{"formula": "BaRuIrB₂", "sg": "I4̄m2", "xc": "r²SCAN", "principal EFG component Vzz at the Ir site [×10²¹ V/m²]": 41.6, "quadrupole asymmetry parameter for iridium": 0.00, "Ir quadrupolar coupling magnitude [MHz]": 822, "position of the highest-frequency peak in the iridium NQR spectrum [MHz]": 411}
{"formula": "Cs₂OsO₂Cl₄", "sg": "I4/mmm", "xc": "r²SCAN+rVV10", "principal EFG component Vzz at the Os site [×10²¹ V/m²]": -65.0, "quadrupole asymmetry parameter for osmium": 0.00}
{"formula": "Mn(SO₄)₂", "sg": "P1̄", "xc": "r²SCAN+U+rVV10", "principal EFG component Vzz at the Mn site [×10²¹ V/m²]": -0.93, "quadrupole asymmetry parameter for manganese": 0.87, "Mn quadrupolar coupling magnitude [MHz]": 7.45, "position of the highest-frequency peak in the manganese NQR spectrum [MHz]": 2.01, "principal EFG component Vzz at the S site [×10²¹ V/m²]": -5.20, "quadrupole asymmetry parameter for sulfur": 0.31}
{"formula": "ordered Ba₀.₅Ca₀.₅Pt", "sg": "P6̄m2", "xc": "r²SCAN", "principal EFG component Vzz at the Pt site [×10²¹ V/m²]": -40.4, "quadrupole asymmetry parameter for platinum": 0.00}
{"formula": "La₃IrPt₂Sn₃", "sg": "P6̄2m", "xc": "r²SCAN", "principal EFG component Vzz at the Ir site [×10²¹ V/m²]": 3.77, "quadrupole asymmetry parameter for iridium": 0.00}
{"formula": "ordered Cs₀.₅K₀.₅Au₂P", "sg": "I4̄m2", "xc": "r²SCAN+rVV10", "principal EFG component Vzz at the Au site [×10²¹ V/m²]": -57.6, "quadrupole asymmetry parameter for gold": 0.53, "Au quadrupolar coupling magnitude [MHz]": 761, "position of the highest-frequency peak in the gold NQR spectrum [MHz]": 398}
{"formula": "HgInGaSe₄", "sg": "I4̄", "xc": "r²SCAN+rVV10", "principal EFG component Vzz at the Hg site [×10²¹ V/m²]": 4.60, "quadrupole asymmetry parameter for mercury": 0.00, "Hg quadrupolar coupling magnitude [MHz]": 43.1, "position of the highest-frequency peak in the mercury NQR spectrum [MHz]": 21.5}
{"formula": "Ag2AuGe", "sg": "C2/c", "xc": "r²SCAN", "principal EFG component Vzz at the Au site [×10²¹ V/m²]": 15.7, "quadrupole asymmetry parameter for gold": 0.01, "Au quadrupolar coupling magnitude [MHz]": 208, "position of the highest-frequency peak in the gold NQR spectrum [MHz]": 104}
{"formula": "Fe₁₄IrGe", "sg": "Cmmm", "xc": "r²SCAN", "principal EFG component Vzz at the Ir site [×10²¹ V/m²]": 22.1, "quadrupole asymmetry parameter for iridium": 0.21, "Ir quadrupolar coupling magnitude [MHz]": 437, "position of the highest-frequency peak in the iridium NQR spectrum [MHz]": 220}
{"formula": "Ni₂RuPtAl₄", "sg": "R3̄m", "xc": "r²SCAN", "principal EFG component Vzz at the Pt site [×10²¹ V/m²]": 2.09, "quadrupole asymmetry parameter for platinum": 0.00}
{"formula": "CaYIrGa", "sg": "Amm2", "xc": "r²SCAN", "principal EFG component Vzz at the Ir site [×10²¹ V/m²]": 21.6, "quadrupole asymmetry parameter for iridium": 0.30, "Ir quadrupolar coupling magnitude [MHz]": 427, "position of the highest-frequency peak in the iridium NQR spectrum [MHz]": 217}
{"formula": "Nb₃Au", "sg": "P4/mmm", "xc": "r²SCAN", "principal EFG component Vzz at the Au site [×10²¹ V/m²]": -18.2, "quadrupole asymmetry parameter for gold": 0.00, "Au quadrupolar coupling magnitude [MHz]": 241, "position of the highest-frequency peak in the gold NQR spectrum [MHz]": 121}
{"formula": "Mn2Pd5Pt2", "sg": "P-1", "xc": "r²SCAN", "principal EFG component Vzz at the Pt site [×10²¹ V/m²]": -3.06, "quadrupole asymmetry parameter for platinum": 0.41}
{"formula": "Y₅Ir₂Ag", "sg": "I4/mcm", "xc": "r²SCAN", "principal EFG component Vzz at the Ir site [×10²¹ V/m²]": -13.2, "quadrupole asymmetry parameter for iridium": 0.51, "Ir quadrupolar coupling magnitude [MHz]": 260, "position of the highest-frequency peak in the iridium NQR spectrum [MHz]": 136}
{"formula": "Sc₄NS", "sg": "C2/m", "xc": "r²SCAN", "principal EFG component Vzz at the N site [×10²¹ V/m²]": -0.40, "quadrupole asymmetry parameter for nitrogen": 0.21, "N quadrupolar coupling magnitude [MHz]": 0.198, "position of the highest-frequency peak in the nitrogen NQR spectrum [MHz]": 0.159, "principal EFG component Vzz at the S site [×10²¹ V/m²]": -1.85, "quadrupole asymmetry parameter for sulfur": 0.86}
{"formula": "KOsH₂Br₈", "sg": "P1̄", "xc": "r²SCAN+rVV10", "principal EFG component Vzz at the Os site [×10²¹ V/m²]": 5.56, "quadrupole asymmetry parameter for osmium": 0.33}